* monoclinic Mg$_4$GeSe$_3$S$_2$ (space group Cm): r2SCAN lowest Γ-point phonon frequency excluding acoustic modes (imaginary reported as negative) -51.72 cm-1, average high-frequency dielectric constant 9.400, directionally averaged long-wavelength refractive index 3.066
* hexagonal TiTaCu$_2$ (space group P-6m2): r2SCAN E$_f$ 0.23 eV atom⁻¹